Formula; Symmetry; Method; Result
Ca₂Mg₄AsN₃; Cm, #8; DFT-PBE; "mean nearest-neighbour (NN) distance of nitrogen for a coordination number of 4 2.229 Å; mean nearest-neighbour (NN) distance of arsenic for a coordination number of 4 2.582 Å"
In3GaAs2N2; Pm; DFT-PBEsol; "mean nearest-neighbour (NN) distance of nitrogen for a coordination number of 4 2.157 Å; mean nearest-neighbour (NN) distance of arsenic for a coordination number of 4 2.563 Å"
In₆Ga₂As₇N; Pm, #6; DFT-PBEsol; "mean nearest-neighbour (NN) distance of nitrogen for a coordination number of 4 2.188 Å; mean nearest-neighbour (NN) distance of arsenic for a coordination number of 4 2.592 Å"
Ga5AlN3As3; Pm; DFT-PBEsol; mean nearest-neighbour (NN) distance of nitrogen for a coordination number of 4 2.044 Å
GaAlAsN; Cm; DFT-PBEsol; "mean nearest-neighbour (NN) distance of nitrogen for a coordination number of 4 1.969 Å; mean nearest-neighbour (NN) distance of arsenic for a coordination number of 4 2.427 Å"
ordered In₀.₂₅Ga₀.₂₅Al₀.₅N; Pm, #6; DFT-PBE; mean nearest-neighbour (NN) distance of nitrogen for a coordination number of 4 1.997 Å
ordered In₂.₅Ga₀.₅As₂N; P1, #1; DFT-PBE; mean nearest-neighbour (NN) distance of nitrogen for a coordination number of 4 2.207 Å
In₄AsN₂Sb; Pmm2, #25; DFT-PBE; mean nearest-neighbour (NN) distance of nitrogen for a coordination number of 4 2.277 Å
B₃As₂N; Cmc2₁, #36; DFT-PBEsol; mean nearest-neighbour (NN) distance of nitrogen for a coordination number of 4 1.619 Å
In₂GaAl₃P₃N₃; Cm, #8; DFT-PBE; "mean nearest-neighbour (NN) distance of nitrogen for a coordination number of 4 2.045 Å; mean nearest-neighbour (NN) distance of phosphorus for a coordination number of 4 2.436 Å"